1. EuAuP (I-4m2): HSE06 near-Fermi-level density of states (DOS, window half-width ≈ 0.2 eV) 0.120 states/eV per atom, DOS spin polarization near E_F 64.97 %, largest single-site spin moment (m_max) 6.984 μB
2. tetragonal ZrPd2Co (P4/mmm, No. 123): LDA near-Fermi-level density of states (DOS, window half-width ≈ 0.2 eV) 0.779 states/eV per atom, mean Fermi velocity ⟨v_F⟩ 2.466 10⁵ m/s, DOS spin polarization near E_F -69.63 %, largest single-site spin moment (m_max) 0.717 μB, E_MCA (positive: easy axis, negative: easy plane) -0.023 meV per atom, MAE density (easy axis if positive) -0.264 MJ/m³